Within r2SCAN+rVV10, the band of the torsion of OH bonded to Si (one mode per cell) at the reacting site before the step Hf-O-H* + SiMe3(NMe2) → Hf-O-SiMe3* + HNMe2 (earlier: HfCl4 binds at O-H and loses Cl as HCl, then H2O replaces the grafted group's Cl with OH, releasing HCl (three times)) on α-cristobalite SiO2(101) surface with 4.9 single silanol groups per nm² (1.6 nm² cell) is found to have a contribution of the assigned motion to the band of 76 %.
The band of the bend of CH bonded to two C and Ru (mixed with the C-C stretch of CH bonded to two C and Ru; the 2nd highest in wavenumber of 7 such; 2 modes per cell) at the reacting site after the step RuCp2 → Ru(C5H5)* + C5H5* on Ru(0001), with a quarter layer of O in hcp hollows (2×2) (1.0 nm² cell) was studied in r2SCAN+rVV10 (remark: the product may have lower forms), where its contribution of the assigned motion to the band equals 55 %.